Computed values

r²SCAN predicts that Ag₃RuCa₂O₆ (C2/m, no. 12) (remark: not the ground state) has a lattice constant a of 5.741 Å, a lattice constant b of 9.998 Å and a lattice constant c of 6.537 Å. r²SCAN+rVV10 predicts that a Mn dopant on a Ti site in PdTiSi (P-62m, no. 189) (1 in 9) has a density of states within about 0.4 eV of the Fermi level of 0.574 states/eV per atom, a spin polarisation near the Fermi level of 2.87 %, a net spin moment of the cell of 2.708 μB and a largest spin moment on one atom of 3.931 μB. r²SCAN predicts that a neutral Si-on-Ga antisite in GaTa₅Si₂ (I4/mcm, no. 140) (32-atom cell, from the pure elements) has a defect formation energy of -0.6 eV. r²SCAN+D3(BJ) gives a neutral missing Au atom in AuYSi (P6₃mc, no. 186) (24-atom cell, from the pure elements) a defect formation energy of 2.1 eV. LDA predicts that a neutral Au-on-Sn antisite (site 2 of 5) in Sn₅Cu₃Au₃Pd (Cm, no. 8) (36-atom cell) has a density of states within about 0.4 eV of the Fermi level of 0.399 states/eV per atom. HSE06 predicts that the (010) facet of Al₂GaAs₃ (Pmn2₁, no. 31) (12.1 Å film) has an ionization potential of 5.6 eV. LDA gives Al substituting for Sn (site 1 of 2) in Sn2Ge9Si (P3m1) (1 in 8) (remark: doubtful: it includes the strain energy of another functional's geometry) a substitution energy of -0.2 eV. TASK predicts that the (001) facet of Au₂Ca₅ (C2/c, no. 15) (7.6 Å film) has a density of states within about 0.2 eV of the Fermi level of 0.606 states/eV per atom. r²SCAN+D3(BJ)+SOC predicts that a Ga dopant on a Si site (site 2 of 3) in VSiC₂ (P3m1, no. 156) (1 in 12) has a density of states within about 0.4 eV of the Fermi level of 0.362 states/eV per atom. r²SCAN+rVV10 gives GeTiSe₃ (R-3, no. 148) an energy of formation of -0.8 eV per atom. r²SCAN+D3(BJ) predicts that a Br dopant on an I site in a sheet of TlCaTeI (1 in 9) has a substitution energy of -0.6 eV. r²SCAN gives Ag substituting for Rh (next to 8 In and 6 Rh) in Rh5AuIn4 (P4/mmm) (1 in 20) a lattice constant a of 3.227 Å, a lattice constant c of 15.80 Å, a mean distance from the doped site to its 14 nearest neighbours of 2.995 Å and a change in volume per atom of 0.871 %.